DFT results

Within optB88-vdW//rev-vdW-DF2, the reaction of adsorbed MoOCl4 with adsorbed Si(CH3)3 to form adsorbed MoOCl3 and SiCl(CH3)3 on Mo(110) (remark: this method puts whole depositions too far uphill) is found to have a reaction energy with each species adsorbed separately of 0.39 eV.